According to r²SCAN, ZnNiHf4 (Cmmm) (with the lattice vectors of Hf4PdZn) has a N(E) within ~0.2 eV of EF of 0.541 states/eV per atom. At the WC level, Ti2VAu (P42/mmc) shows a N(E) within ~0.2 eV of EF of 0.822 states/eV per atom. At the GGA-PBEsol level, MoP (P-6m2) (+2.4% shear strain between [11-20] and [0001]) shows a N(E) within ~0.2 eV of EF of 0.387 states/eV per atom, an avg. Fermi velocity vF of 6.268 10⁵ m/s, a strain energy of 4.585 meV per atom and a shear stress of 4.358 GPa. According to HSE, AlAgMo3Nb3 (R3) has a N(E) within ~0.2 eV of EF of 0.729 states/eV per atom.